Computed values

Crystal & Space group & Theory & Result \\
\hline
Y$_5$Ag$_2$Bi & I4/mcm & PBEsol & net magnetic moment μ 0.0 Bohr magnetons per atom \\
Ag3Nb4O12 & Im-3 & r2SCAN & volume per atom 12 Å^3/atom \\